A Ga atom (neighbours O at 1.81, 1.83, 1.84 and 1.86 Å; nearest metal Ga at 3.01 Å; 2.16 Å from the defect) at interstitial H (charge +1; as a hydroxyl; nearest metals Ga at 2.2 Å, Ga at 2.5 Å, In at 2.6 Å, Ga at 2.8 Å and Ga at 3.0 Å) in In-Ga-O in the amorphous phase (In:Ga at. ratio 1:5) was studied in HSE06 ΔSCF on r2SCAN geometries (remark: not checked against measurements; a learned potential made the glass; without the cell's charged background, about 0.2 eV higher per unit of positive charge), where its core-level Ga 2p binding-energy shift (relative to its element's mean in the defect-free film) equals 0.00 eV. Within HSE06 ΔSCF on r2SCAN+rVV10 geometries, a surface Zr atom (bonded to 6 O, and to Cl of the adsorbate; 1.3 Å below the adsorbate-free surface's top heavy atom; one of 3 alike) beside reacted SOCl2 (split into ClOS (on O and Zr) and Cl (on Zr)) on bare monoclinic ZrO2(-111) (coverage 0.75 per nm²) (remark: its lab check passed, but had no case like this; other products may be lower; less sure for a transition metal in a compound) is found to have a core-level Zr 3d5/2 binding-energy shift (relative to the substrate's own line) of 0.06 eV. Sc(MeCp)3 adsorbed on Al/Sc-terminated Al3Sc(111) precovered with 2.0 (MeCp) per nm² (2.03 nm² cell) was studied in optB88-vdW//rev-vdW-DF2 (remark: the same calculation in rev-vdW-DF2 missed its lab check on clean surfaces; the surface itself rearranges), where its adsorption energy (negative if bound) equals -1.34 eV and its change in adsorption energy from the clean surface (positive if weaker) equals 0.37 eV. Within DD-r2SCAN, a Cr-on-B substitution (CrB) in BN (boron nitride) (space group No. 216) (overall spin moment 3 μB when the defect charge is 0, 4 μB when it is -1) (remark: the carrier changes its orbital on the way; from an extrapolated curve; such barriers missed their lab check, and real ones can be far lower) is found to have a classical capture barrier from the configuration-coordinate curves (electron capture at charge 0) of 0.77 eV.